Simulation summary

hydroxylated (-111) surface of monoclinic ZrO2 with 4.5 bridging OH groups per nm², surface Zr atom (bonded to 6 O, and to Cl of the adsorbate; 1.7 Å below the adsorbate-free surface's top heavy atom) beside reacted HCl (split into Cl (on Zr) and H (on O)), θ = 0.75 nm⁻² by HSE06 ΔSCF on r²SCAN+rVV10 geometries (remark: its lab check passed, but had no case like this; other products may be lower; less sure for a transition metal in a compound) => core-level Zr 3d5/2 binding-energy shift (relative to the substrate's own line) 0.13 eV
α-cristobalite SiO2(101) with 4.9 F per nm², Zr atom (bonded to 4 Cl, and to F of the surface) of intact adsorbed ZrCl4, coverage 0.61 per nm² by r²SCAN ΔSCF on r²SCAN+rVV10 geometries (remark: not checked against measurements; less sure for a transition metal in a compound) => core-level Zr 3d5/2 binding-energy shift (relative to Zr bonded to 4 Cl in gaseous ZrCl4) -0.58 eV, initial-state part of the Zr 3d5/2 shift (relative to Zr bonded to 4 Cl in gaseous ZrCl4) 0.00 eV, final-state (screening) part of the Zr 3d5/2 shift (relative to Zr bonded to 4 Cl in gaseous ZrCl4) -0.58 eV
bare Si(100) p(2×2) surface with tilted dimers, Zr atom (bonded to 4 Cl, and to 2 Si of the surface) of intact adsorbed ZrCl4, θ = 0.85 nm⁻² by PBEsol ΔSCF on r²SCAN+rVV10 geometries (remark: not checked against measurements; partly dissociated, with a bond stretched by over 18%; at best metastable, as a reacted form is lower; less sure, as electrons probably drifted into a level that the hole pulls down; less sure for a transition metal in a compound) => core-level Zr 3d5/2 binding-energy shift (relative to Zr bonded to 4 Cl in gaseous ZrCl4) -3.40 eV
hydroxylated monoclinic HfO2 (-111) facet with 2.3 terminal OH and 2.3 μ-OH groups per nm², Zr atom (bonded to 4 N, and to 2 O of the surface) of intact adsorbed Zr(NMe2)4, θ = 0.76 nm⁻² by HSE06 ΔSCF on r²SCAN+rVV10 geometries (remark: not checked against measurements; at best metastable, as a reacted form is lower; less sure for a transition metal in a compound) => core-level Zr 3d5/2 binding-energy shift (relative to Zr bonded to 4 N in gaseous Zr(NMe2)4) 0.85 eV